formula & space group & case & method & remark & result \\
\hline
isolated neutral Ga–Ag atom pair & - & lowest electronic state found, head-on collision, by centre-of-mass energy & scalar-relativistic ωB97M-V & not checked against measurements & distance of closest approach r$_0$ at E = 1 eV 1.898 Å; distance of closest approach r$_0$ at E = 3 eV 1.786 Å; distance of closest approach r$_0$ at E = 10 eV 1.589 Å; distance of closest approach r$_0$ at E = 30 eV 1.366 Å; distance of closest approach r$_0$ at E = 100 eV 1.108 Å; distance of closest approach r$_0$ at E = 300 eV 0.867 Å \\
hydrogen-terminated (001) surface of InP with 2×2 periodicity & - & reaction InCH3(g) → InCH3* (adsorption of a growth species), one H on each dimer, 1.39 nm² cell & RPBE//r2SCAN+rVV10 & not checked against measurements & adsorption energy (negative if bound) -0.23 eV \\
unimolecular decomposition of AlF$_2$(g) to AlF(g) and F(g) & - & - & ωB97M-V//ωB97X-D3(BJ) & not checked against measurements & bond dissociation energy at 0 K 4.30 eV \\
amorphous WO$_3$ with 4.1 × 10¹⁴ OH/cm² (model of W native oxide) & - & tris(acetylacetonato)ruthenium adsorbed, 1.46 nm² cell, gas at 10 Pa & transition-state theory on rev-vdW-DF2//r2SCAN+rVV10 & not checked against measurements; one patch of a glass that a learned potential made & log10(equilibrium coverage) of the molecularly adsorbed species at 250 °C, as a fraction of sites and with reactions neglected -4.0 \\
bond cleavage in SiH$_2$I$_2$* yielding SiHI$_2$* and H* on the Ni/Si-terminated (111) facet of NiSi decorated with Si adatoms at 2.6 nm⁻² & - & 1.16 nm² cell & optB88-vdW//rev-vdW-DF2 & the same calculation in rev-vdW-DF2 missed its lab check on clean surfaces' barriers; DFT didn't follow the whole path & forward activation barrier from the adsorbed reactant 0.43 eV; activation barrier for the back reaction starting from separately adsorbed products 1.13 eV; transition-state energy referenced to the vapor-phase reactant -0.29 eV \\
O/Al(100) with 3.1 O atoms nm⁻² adsorbed on the originally clean surface & - & removal of one surface atom as Al(g), 1.27 nm² cell & r2SCAN+rVV10 & not checked against measurements; a rebuilt layer, which a real surface needn't reach; an upper bound & energy of removal at the most favourable site found, using surface ligands where any are needed 4.21 eV \\
Mo(NH$_2$)(CO)$_5$ bound to the (001) face of β-Mo$_2$N terminated by both molybdenum and nitrogen & - & - & rev-vdW-DF2 & - & shortest molybdenum-molybdenum bond from adsorbate to surface 2.98 Å; shortest C–Mo bond length between adsorbate and surface 2.02 Å; shortest O–Mo bond length between adsorbate and surface 2.13 Å; shortest N–Mo bond length between adsorbate and surface 2.16 Å; longest Mo–C bond in the adsorbed species 2.24 Å; longest C–O bond in the adsorbed species 1.26 Å \\
hafnon (hafnium silicate) & - & H interstitial defect, charge -1, C2h symmetry & PBEsol at r2SCAN's lattice & - & ⟨d(H–Si)⟩ over 2 Si neighbors of the defect H 1.611 Å \\
IrCp adsorbed on Ir(111) precovered with 5.8 O per nm² & - & 1.03 nm² cell & optB88-vdW//rev-vdW-DF2 & the same calculation in rev-vdW-DF2 missed its lab check on clean surfaces & reaction energy of formation from solid iridium, gaseous CH$_4$ and gaseous H$_2$ 5.10 eV; E$_{ads}$ − E$_{ads}$(clean surface), positive if weaker 0.22 eV \\
4H-SiC & P63mc & Cl on C's site, 4H polytype, charge 0, spin 1/2, on the hexagonal site of C, about Cs symmetry, nucleus: Si with 4 C at 1.89 to 1.90 Å and 1 Si at 2.64 Å, 2.64 Å from the atom with the most spin & PBEsol on HSE06 geometries & - & atomic spin population (Voronoi partitioning) 0.052 electrons \\
diamond-cubic Ge & Fd-3m & In on Ge's site next to interstitial H, at the measured lattice, charge 0, Cs symmetry & RPBE & the cell may be too small & d(H–Ge) at the defect (64-atom host supercell, 1 k-point) 1.595 Å \\
aqueous oxidation of the Si-H bond of SiH(SiH3)2-H (a cluster model of silicon) by H2O2 with H3O⁺ & - & 3 further explicit waters, etchant at 1 mol/L, its parts already together, one-step oxidation & ωB97M-V/SMD//B3LYP-D4 & this method missed its lab check; the change with temperature is unreliable; probably too high, as this functional overestimates saddles with a long O-O bond & ΔG‡ at 80 °C (maximum rise in G from the reactants or any prior minimum) 153.5 kJ/mol; common logarithm of the transition-state theory (TST) rate per bond per second with 1 molar pre-associated etchant at 80 °C -9.8 \\
Si(100)-(2×1), with one Cl on each dimer atom & - & etch step (*Ge)2(*SiCl)SiCl + Cl(g) → (*Ge)2SiCl2 + *SiCl• (Cl• breaking the Si-Si dimer bond; Ge in place of two of the site's Si neighbours), 1.18 nm² cell & r2SCAN+rVV10 & a structure isn't fully relaxed; its electronic state is in doubt; other bonds change too; the etchant has already bound at the start; the path was followed in a higher electronic state; the saddle may be that of another motion & zero-point correction to the activation barrier (from an intermediate) -0.03 eV \\
tetragonal (P42/nmc) ZrO2 with Ba on 3.12% of the cation sites and compensating vacancies on 1.56% of the O sites & - & clamped to the polar phase's (111) plane at 0% biaxial strain, in its own lowest orientation, one quasi-random Zr31BaO63 cell & r2SCAN+rVV10 & this method missed its lab check & relative energy with respect to the ferroelectric Pca2_1 film 26.2 meV per formula unit \\
B-Nb2O5 & C2/c & interstitial Na, in the growth that favours it most, with chemical potentials relative to the elements of -2.23 eV for Na & r2SCAN with HSE06 band edges & a lower state may be missing; not checked against measurements & formation energy at the VBM for charge state +1 -2.17 eV; formation energy at the VBM for charge state 0 1.68 eV; midgap formation energy -0.13 eV \\
fluorinated ($\bar{1}$11) surface of monoclinic HfO$_2$ with 18.3 F atoms per nm² & - & top Hf atom (originally bonded to already come out onto the surface, 6.3 Å from its site, and has 6 F) carrying 2 acac (the surface has 2 F fewer), in a rebuilt form of the surface, 1.31 nm² cell & r2SCAN+rVV10 & the surface has many rebuilt forms, and lower ones may exist; the surface is metastable, as it has a lower form & Bader charge of the Hf atom 2.81 e; Q$_{Bader}$(ligands, total) -1.10 e; outward atomic displacement of Hf -0.24 Å; shortest Hf–surface bond length 2.13 Å; CN of Hf to the surface (remaining bonds, excluding ligands) 3 \\